First-principles data

monoclinic Ag2Cu3PdSn2 (Pm), [100] axis strained uniaxially by -2.4%; LDA; V/N 15 A^3/atom
cristobalite-type BPO4 (I-4); PET-OMat-S (machine-learned potential); elastic constant C44 81.26 GPa; Poisson's ratio (Hill) 0.090; polycrystalline longitudinal sound velocity 7.527 km/s; polycrystalline shear wave velocity 5.053 km/s; ΘD (elastic) 739.0 K
rhombohedral C2CrTi (R-3m); PBE; V/N 9 A^3/atom
trigonal HgS (P3_121), P = 1 GPa; PBEsol; near-Fermi-level density of states (DOS, window half-width ≈ 0.2 eV) 0.381 states/eV per atom